{"compound": "ordered NaLaSe1.5S0.5", "space_group": "Cm", "method": "r2SCAN0", "remark": "doubtful: it includes the strain energy of another functional's geometry", "alloy formation enthalpy from the R-3m parent compounds NaLaSe2 and NaLaS2 [meV per atom]": 3.547}